Computed values

HSE06 on r2SCAN geometries predicts that an O atom (neighbours Zn at 1.91 Å (which has 4 O), In at 2.07 Å (4 O), In at 2.20 Å (5 O); 2.87 Å from the defect) at an O vacancy (charge 0; the missing O was bonded to 3 In; nearest metals In at 1.8 Å, In at 1.9 Å, In at 2.3 Å, Ga at 3.2 Å and Zn at 3.6 Å) in InGaZnO4 (amorphous, low density, 4.75 g/cm³) (remark: such values missed their lab check; a learned potential made the glass) has a quadrupole coupling C_Q of ¹⁷O of 5.04 MHz and a field-gradient asymmetry η of 0.61.